DFT results

The reaction Al-O + H2 → Al-H + H-O of one molecule with one Al-O bond in amorphous Al2O3 (at one 1.78 Å bond picked as typical, with the attacked Al bonded to 5 O, and the leaving O to 3 Al at angles of 129° and 136° to the bond, with the molecule beside it, before it reacts) was studied in r²SCAN+rVV10 (remark: a learned potential made the glass), where its Bader charge of the attacked Al equals 2.51 e, its Bader charge of the leaving O equals -1.66 e, its Bader charge of the molecule's attacking H equals 0.00 e and its Bader charge of the transferred H equals -0.02 e.